Relaxed structures from a DFT study of these cases:
- an O vacancy with added H near the interface of amorphous HfO2 on amorphous Al2O3
- an O vacancy near the interface of amorphous HfO2 on amorphous Al2O3

They can include metastable forms and reference structures, such as a clean host or a free molecule. Learned potentials proposed many of the starting structures, and made any amorphous part.

A periodic cell (Al52Hf40O158), relaxed in r2SCAN:
250
Lattice="11 0 0 0 11 0 0 0 23.3476" pbc="T T T"
O 0.738 4.531 0.122
Hf 0.031 6.55 0.23
Hf 1.182 9.505 0.277
Hf 4.67 2.249 0.432
O 2.363 0.172 0.465
O 9.626 3.089 0.524
O 3.9 5.402 0.503
O 6.935 7.213 0.522
Hf 8.124 1.793 0.772
Hf 7.924 8.891 1.038
Hf 4.439 10.028 1.038
O 9.793 8.049 1.05
O 8.531 10.914 1.321
O 1.341 7.699 1.431
O 4.34 7.774 1.444
O 0.886 1.933 1.611
O 7.47 4.977 1.573
O 6.238 9.811 1.777
Hf 5.431 5.767 1.916
O 4.32 1.034 1.976
O 5.031 3.645 2.002
Hf 10.995 3.761 2.124
O 10.204 5.677 2.061
O 0.558 10.015 2.179
O 6.925 1.622 2.473
O 3.139 9.823 2.586
Hf 2.063 0.616 2.708
O 1.674 4.31 2.929
Hf 10.659 8.273 2.903
O 8.483 9.02 3.07
Hf 2.982 7.877 3.206
Hf 8.399 5.357 3.336
O 3.946 6.109 3.348
O 6.719 6.691 3.349
Hf 7.408 10.824 3.383
Hf 5.215 2.361 3.58
O 9.562 3.587 3.594
O 1.199 7.112 3.858
O 9.083 0.716 4.136
O 3.31 1.627 4.06
O 7.037 3.927 4.169
O 9.478 7.011 4.256
O 1.015 0.733 4.412
O 6.124 9.614 4.435
Hf 2.719 4.818 4.479
O 4.484 3.913 4.669
Hf 7.549 7.986 4.801
O 0.003 9.073 4.801
O 6.556 1.414 5.011
Hf 8.399 2.501 4.978
O 3.489 8.472 4.999
O 1.755 3.355 5.53
Hf 10.408 10.86 5.472
O 8.584 9.605 5.632
O 7.623 6.04 5.673
Hf 0.22 7.17 5.693
Hf 2.373 1.385 5.909
Hf 5.997 4.764 5.91
O 1.862 5.95 5.999
Hf 4.834 9.425 6.095
O 4.213 0.385 6.216
O 10.096 1.937 6.199
O 10.346 5.438 6.357
O 4.609 6.398 6.431
O 6.532 8.304 6.548
O 7.952 3.582 6.617
O 1.349 10.849 6.706
O 5.223 3.13 6.997
O 4.016 5.166 7.031
Hf 0.791 4.147 7.143
O 1.099 8.059 7.316
Hf 5.829 1.289 7.389
O 7.84 0.777 7.507
Hf 8.548 5.372 7.465
O 9.98 10.452 7.514
Hf 7.91 9.541 7.557
Hf 2.89 6.945 7.733
O 1.686 2.339 7.789
O 8.966 7.55 7.802
O 3.753 8.798 7.867
O 5.902 10.261 7.915
Hf 9.571 1.615 8.153
O 10.126 3.734 8.336
Hf 0.764 9.857 8.341
O 1.572 5.443 8.441
O 4.043 0.968 8.802
Hf 5.225 4.194 8.793
O 6.236 2.38 9.123
O 0.068 0.772 9.386
O 4.313 6.037 9.387
O 3.346 3.621 9.493
O 8.545 5.559 9.473
O 8.496 9.504 9.524
Hf 4.354 10.024 9.457
Hf 2.3 1.747 9.65
O 2.214 10.427 9.718
Hf 9.421 7.504 9.844
O 0.106 8.653 9.909
O 8.989 2.199 10.003
O 2.409 7.367 9.953
O 5.85 8.536 10.065
Hf 2.359 5.258 10.29
O 0.97 3.78 10.526
Hf 9.662 4.109 10.489
O 5.781 10.984 10.681
O 5.665 4.073 10.882
Hf 5.604 1.946 10.977
O 10.551 6.081 10.974
Hf 4.588 7.275 10.973
Hf 7.297 9.711 11.11
Hf 10.215 0.902 11.315
O 3.683 1.727 11.319
O 3.675 9.074 11.315
Hf 1.577 8.952 11.387
O 8.41 7.914 11.497
O 1.296 1.463 11.626
O 8.254 0.396 11.816
O 8.296 4.483 12.016
O 3.266 5.961 12.035
O 10.232 2.795 12.1
Al 6.575 4.833 12.119
O 6.193 6.567 12.089
O 10.993 10.13 12.099
Al 0.935 3.229 12.227
Al 10.783 6.31 12.72
Al 2.743 1.256 12.772
O 6.485 2.147 12.778
O 1.162 7.488 12.815
Al 7.551 7.39 13
O 0.698 4.829 13.095
O 6.936 9.139 13.053
O 2.142 10.472 13.225
Al 8.136 1.382 13.368
O 2.263 2.952 13.4
O 4.269 0.662 13.645
O 9.117 6.372 13.562
Al 2.759 6.618 13.637
O 9.865 0.785 13.668
O 6.642 4.628 13.89
Al 0.353 10.692 13.866
Al 8.433 4.584 13.977
O 3.576 8.204 13.987
Al 5.637 1.557 14.233
O 8.682 2.852 14.303
Al 3.604 10.032 14.256
O 4.392 5.867 14.486
O 7.049 0.51 14.578
Al 1.548 4.127 14.689
Al 6.86 9.742 14.707
O 6.775 7.318 14.759
O 0.9 1.22 14.881
Al 10.266 2.149 14.911
Al 4.922 7.535 15.015
Al 5.412 4.621 15.135
O 1.964 5.875 15.096
O 10.836 9.66 15.209
O 5.192 9.518 15.299
O 5.231 2.818 15.413
O 10.863 3.848 15.35
O 8.247 9.188 15.651
O 8.451 5.23 15.798
O 3.088 10.829 15.778
Al 8.231 7.309 15.89
Al 2.208 1.365 16.046
O 2.414 3.222 16.003
O 10.003 7.099 16.211
O 9.682 1.233 16.312
Al 10.267 5.212 16.447
Al 9.347 10.435 16.353
Al 0.074 8.474 16.5
O 4.308 7.351 16.675
Al 2.293 6.287 16.829
O 5.857 4.907 16.883
Al 4.349 10.315 17.002
Al 5.519 2.406 17.178
O 1.642 7.953 17.162
O 5.328 0.726 17.341
Al 7.643 4.694 17.328
O 7.264 2.871 17.373
O 0.73 5.553 17.391
Al 8.545 1.684 17.547
O 7.374 7.155 17.475
O 8.033 0.009 17.592
O 10.363 9.708 17.632
O 2.466 1.563 17.756
Al 2.527 3.407 17.791
Al 5.628 7.62 17.797
O 9.584 4.396 17.932
O 3.185 5.195 17.922
O 5.528 9.337 18.011
O 2.973 10.092 18.215
O 4.391 3.166 18.394
Al 4.893 4.982 18.446
Al 2.125 8.684 18.699
Al 6.867 10.281 18.654
O 1.147 3.575 18.95
O 9.181 2.052 19.122
Al 0.136 5.087 19.058
O 7.617 5.143 19.076
O 5.323 6.589 19.156
Al 8.04 6.991 19.241
Al 10.676 10.384 19.241
Al 2.659 0.531 19.259
O 7.676 8.883 19.443
O 0.833 0.645 19.549
O 9.766 6.874 19.477
Al 8.807 3.838 19.569
O 0.679 9.002 19.68
O 3.038 7.927 19.979
O 6.687 0.442 20.058
O 1.103 6.24 20.079
Al 0.948 2.325 20.181
O 5.314 4.436 20.239
O 2.707 2.024 20.29
Al 3.937 3.235 20.405
O 9.424 10.767 20.39
Al 8.263 1.271 20.488
O 10.233 4.239 20.547
Al 0.006 7.579 20.465
O 3.726 10.668 20.565
O 7.791 3.016 20.788
Al 2.691 6.328 20.843
Al 5.784 6.079 20.919
O 7.296 7.008 20.95
Al 7.245 8.743 21.143
Al 3.975 8.923 21.137
Al 5.269 0.314 21.235
O 2.966 4.559 21.179
O 5.032 2.238 21.405
O 5.66 9.397 21.444
Al 6.367 3.463 21.613
O 4.399 6.966 21.683
O 0.436 2.429 21.894
O 0.108 8.104 22.172
Al 9.484 10.627 22.154
O 8.453 1.04 22.263
Al 10.342 3.88 22.35
O 6.449 5.074 22.313
O 8.343 9.297 22.398
O 2.043 6.427 22.577
O 9.417 5.533 22.727
O 3.175 8.918 22.834
O 0.065 10.94 22.808
O 5.124 0.361 23.016
Al 2.528 4.575 22.959
Al 1.31 1.56 23.234
O 2.805 2.803 23.247
O 6.585 2.721 23.27
Al 7.745 5.736 23.3
Al 3.569 7.111 23.306
